Q: What does r2SCAN+U shifted to the HSE06 gap give for Ag2CrF5 in Immm?
A: The direct absorption onset at α = 1 μm⁻¹ is 4.43 eV, the computed offset of the absorption onset above the band gap is 1.01 eV, the direct absorption onset at α = 10 μm⁻¹ is 5.27 eV, the direct contribution to the absorption coefficient at 589 nm is 0.00 per μm and the ideal PCE at 0.5 μm absorber thickness (direct transitions only) is 0.1 %.